Crystal & Symmetry & Method & Formation energy referenced to the F4̄3m phases of AlN and ScN [meV/atom] \\
\hline
cubic ordered Sc₀.₂₅Al₀.₇₅N & P4̄3m & r2SCAN+rVV10 & 88.15 \\